DFT results

DD-PBE0 on HSE06 geometries predicts that a Nb dopant on a Hf site paired with a La dopant on a Hf site (NbHf–LaHf) in baddeleyite-type HfO2 (charge -1, spin 1/2, about C1 symmetry, nucleus: Nb with 7 O at 1.97 to 2.27 Å, part of the defect and with the most spin) (remark: not checked against measurements) has a quadrupole coupling eQVzz/h of ⁹³Nb of -115 MHz.